Computed values

ordered CaSe0.8Te0.2 in I4/m, tetragonal
functional: PET-MAD-S 1.6 (machine-learned potential)
lowest optical phonon at the zone centre (negative if imaginary): 78.98 cm⁻¹

SrGa2Te4 in Cccm, neutral Te vacancy (site 1 of 2), 28-atom cell, from the pure elements
functional: optB88-vdW
remark: doubtful: it includes the strain energy of another functional's geometry
formation energy: 1.8 eV

LaZn2GaGe in P4/nmm, tetragonal, neutral Ge monovacancy (V_{Ge}), cell size N_atoms = 40
functional: r²SCAN
mean outward shift of the defect site's first shell of neighbours: -0.289 Å
largest shift of a host atom: 0.299 Å

CaO in P63/mmc, (11-20) surface, 9.9 Å film
functional: HSE06
mean distance to the nearest neighbour: 2.244 Å
distance between the film's outermost nuclei: 7.866 Å
shortest distance between two atoms: 2.202 Å

Zn3Al2Se6 in R3, rhombohedral, Sn-for-Al substitution (Sn_{Al}) (site 1 of 2), 1 out of 8
functional: PBEsol
remark: doubtful: the moment doesn't fit the electron count, so bands are partly filled on this k-mesh
net spin moment of the cell: 0.750 μB
largest spin moment on one atom: 0.128 μB

ordered Mg0.25Zn0.75O, slab model of the (100) surface, thickness ≈ 11 Å, Sn substituted for the outermost Zn
functional: PBEsol
mean distance to the nearest neighbour: 2.073 Å
height between the outermost atoms: 10.45 Å
distance from a replaced site to the nearest atom of the rest of the film: 2.192 Å

La2OS2 in Cmc21, (010) surface, 22.9 Å film
functional: r²SCAN
ionization energy: 4.9 eV

TiAgAl2(110) surface in P4mm, tetragonal, d_slab = 10.5 Å
functional: r²SCAN+SOC
theoretical band gap: 0.0 eV

SrIr2In2(100) surface in I4/mmm, tetragonal, d_slab = 6.7 Å
functional: HSE06
work function: 4.1 eV

ScHf2Si2 in P4/mbm, (100) surface, 14.0 Å film
functional: LDA
work function: 3.9 eV

Ti2SnPtS8 in P3m1, trigonal, neutral Ti monovacancy (V_{Ti}) (site 2 of 2), 36-atom cell, chemical potentials of the pure elements
functional: r²SCAN
remark: doubtful: it includes the strain energy of another functional's geometry
formation energy: 6.0 eV

ZrCoGe in P4/nmm
functional: WC
remark: doubtful: it includes the strain energy of another functional's geometry
formation energy: -0.7 eV per atom

Y3PdCu2 in P4/mmm
functional: HISS
theoretical band gap: 0.0 eV

LiNi2Si in Fm-3m, (110) surface, 5.8 Å film
functional: HSE06
remark: doubtful: it includes the strain energy of another functional's geometry
surface energy: 1.4 J/m²

Zn3SSe2(100) surface in I-4m2, tetragonal, d_slab = 3.9 Å
functional: HSE06
theoretical smallest direct gap: 3.482 eV

Ru2IrCuAl4 in P4/mmm, tetragonal, neutral Cu-on-Ru antisite defect (Cu_{Ru}) (site 2 of 2), 32-atom cell, chemical potentials of the pure elements
functional: r²SCAN+rVV10
formation energy: 1.5 eV

Ba3MgO in Pm-3m, neutral O vacancy, 40-atom cell
functional: HSE06
density of states within about 0.4 eV of the Fermi level: 0.842 states/eV per atom

BaAg3Sb2(110) surface in C2/m, monoclinic, d_slab = 4.4 Å
functional: r²SCAN
surface energy: 0.6 J/m²

Ni2Ge (dinickel germanide) in P63/mmc, hexagonal
functional: PBEsol+SOC
density of states within about 0.4 eV of the Fermi level: 0.568 states/eV per atom

TaWAu in P4/nmm, tetragonal
functional: r²SCAN
lattice constant a: 3.307 Å
lattice constant c: 9.266 Å
density: 18.41 g/cm³
mean distance to the nearest neighbour: 2.789 Å
shortest distance between two atoms: 2.787 Å

Y6P2SbAs3 in Cm
functional: PBEsol
density of states within about 0.4 eV of the Fermi level: 0.162 states/eV per atom
energy of mixing from Y3PSb2 and Y3PAs2 in the P-3m1 structure: 11.04 meV/atom

Sr2NiPt3Si4 in P-4m2, tetragonal
functional: HSE06
theoretical band gap: 0.0 eV

ScFe4P2(001) surface in P42/mnm, tetragonal, d_slab = 5.3 Å
functional: PBEsol
mean distance to the nearest neighbour: 2.297 Å
distance between the film's outermost nuclei: 3.741 Å
shortest distance between two atoms: 2.232 Å

D022 tantalum trialuminide in I4/mmm, tetragonal, Hg-for-Al substitution (Hg_{Al}) (site 1 of 2), 1 out of 27
functional: OFR2
density of states within about 0.4 eV of the Fermi level: 0.205 states/eV per atom

Sc2Cu2Zn3 in C2/m, Al substituting for Zn (12-fold site), 1 in 12
functional: HSE06
density of states within about 0.4 eV of the Fermi level: 0.442 states/eV per atom

SrMgAg5(100) surface in I-4m2, tetragonal, d_slab = 3.6 Å
functional: r²SCAN
work function: 4.2 eV

ScCuSSe(100) surface in C2/m, monoclinic, d_slab = 6.2 Å
functional: HISS
electron affinity: 3.4 eV

VSn2PtS8 in Cm, monoclinic, 2D form, layer count 1
functional: r²SCAN+D3(BJ)
remark: doubtful
electron affinity: 5.6 eV

Ca3CoRhO6 in R-3c, neutral Ca-on-Co antisite, 44-atom cell
functional: r²SCAN+rVV10
remark: doubtful: the run may have ended in a false, metastable or unconverged electronic or spin state
density of states within about 0.4 eV of the Fermi level: 0.364 states/eV per atom
spin polarisation near the Fermi level: -70.33 %

Nb4NiInC2 in P-6m2, hexagonal, neutral Nb interstitial (Nb_{i}), 32-atom cell, chemical potentials of the pure elements
functional: PBEsol
formation energy: 7.5 eV

BaMgGe(110) surface in P213, cubic, d_slab = 15.3 Å
functional: vdW-DF-C09
electron affinity: 1.6 eV

Ca2CrPO7 in Cm, monoclinic
functional: r²SCAN
remark: doubtful: differences from other cells or methods may come from unequal k-meshes, smearings or other settings
largest spin moment on one atom: 0.807 μB